First-principles data

| formula | symmetry | case | functional | remark | result |
|---|---|---|---|---|---|
| ordered Cd₀.₅Hg₀.₅Te | Pmn2₁ | - | PET-MAD-S 1.6 (machine-learned potential) | - | formation enthalpy -0.35 eV per atom |
| Cu4Al3 | Immm | - | PBEsol | without LO-TO splitting | ω_max(Γ) 358 cm⁻¹ |
| Ba₂MnO₂Cl₂ | I4/mmm | - | r²SCAN+rVV10 | not the ground state | formation enthalpy -2.73 eV per atom |
| GaAl2B2P5 | Imm2 | - | r²SCAN | without LO-TO splitting | ω_max(Γ) 687 cm⁻¹ |
| ScCu₂Ga₄ | R3̄m | - | SevenNet-0 (machine-learned potential) | doubtful: it relaxed to a cell whose proportions differ from the given one's by over 8% | G_Hill 10.00 GPa; Young's modulus (Voigt–Reuss–Hill average) 28.81 GPa; C11 98.18 GPa; C12 71.74 GPa; C13 67.24 GPa; C33 113.6 GPa |
| AgMnInTe₃ | P1 | under biaxial strain of +1.5% in the (100) plane | r²SCAN | - | distance from Ag to its farthest first-shell neighbor 2.836 Å; strain along the (100) plane normal -1.795 % |
| CaLaRh₂ | Fm3̄m | - | HSE12s+SOC | - | atomic volume 21.3 Å3/atom |
| SrMg₂Ti₂O₇ | Imm2 | - | r²SCAN | without LO-TO splitting | ω_max(Γ) 781 cm⁻¹ |
| AgCd₂GaTe₄ | I4̄2m | - | r²SCAN | - | me* 0.09 m_0 |
| InAl₂P₂As | I4̄m2 | - | WC | doubtful | me* 0.33 m_0 |
| AlY₂Sc | P4/mmm | - | PET-MAD-S 1.6 (machine-learned potential) | doubtful: it relaxed to a cell whose proportions differ from the given one's by over 8% | wavenumber of the lowest-lying optical phonon at the Brillouin zone centre (negative if imaginary) 108.5 cm⁻¹ |
| CsLi₂SbBr₆ | R3̄ | - | r²SCAN | without LO-TO splitting | ω_max(Γ) 259 cm⁻¹ |
| ordered Zr₂Ge₀.₅Si₀.₅ | I422 | under biaxial strain of -3% in the (100) plane | MACE-MPA-0 (machine-learned potential) | without LO-TO splitting | ω_max(Γ) 257 cm⁻¹ |
| TiRuAl2 | F-43m | - | r²SCAN | - | lattice parameter along the a axis 6.118 Å; density 5.887 g/cc; average nearest-neighbor distance ⟨dNN⟩ 2.649 Å; shortest center-to-vertex distance in the Ti coordination polyhedron 2.649 Å; distance from Ti to its farthest first-shell neighbor 2.649 Å |
| Zr₂AgIn | Pmmm | - | LDA | - | atomic volume 19.6 Å3/atom |
| Zr4C3N | Pm-3m | - | HSE06 | - | D(E) averaged from about 0.2 eV below to about 0.2 eV above EF 0.150 states/eV per atom |